formula; case; functional; remark; result
bare W(110) slab; reaction Ru(EtCp)2 → Ru(EtCp)* + EtCp* (Ru(EtCp)2 = bis(ethylcyclopentadienyl)ruthenium), 1.13 nm² slab cell, gas phase at 10 Pa; transition-state theory on r2SCAN+rVV10; "this method missed its lab check on sticking probabilities; a higher saddle may lie on the way; crowded by its periodic images; the adsorbed molecule has a nearly broken bond; the product can fall back, so it assumes a further step that takes 1 s; with estimated vibrations"; "log10 of the net turnover frequency in s⁻¹ at 150 °C, neglecting competing reactions -0.6; log10 of the net turnover frequency in s⁻¹ at 250 °C, neglecting competing reactions -0.5; log10 of the net turnover frequency in s⁻¹ at 350 °C, neglecting competing reactions -0.4; log10 of the net turnover frequency in s⁻¹ at 450 °C, neglecting competing reactions -0.4"
a-SiO₂ (4.1 OH/nm²); "reaction O-[C3H9Si]* + CoCp2 → O-Co(C5H5)* + [C3H9Si]C5H5 (CoCp2 = bis(cyclopentadienyl)cobalt) at a full inhibitor layer of (dimethylamino)trimethylsilane (bound by SiMe3(NMe2) + H* → SiC3H9* + C2H7N; 2.8 per nm²), less one molecule per cell,, 1.45 nm² slab cell, gas phase at 10 Pa"; transition-state theory on HSE06-D3(BJ)//r2SCAN+rVV10; "not checked against measurements; a structure isn't fully relaxed; from a constrained structure, not a true saddle; one patch of a glass that a learned potential made; the final products' energy is unknown; the slab has a lower form; with estimated vibrations"; "log10 of the net turnover frequency in s⁻¹ at 150 °C, neglecting competing reactions -35.4; log10 of the net turnover frequency in s⁻¹ at 250 °C, neglecting competing reactions -28.9; log10 of the net turnover frequency in s⁻¹ at 350 °C, neglecting competing reactions -24.5"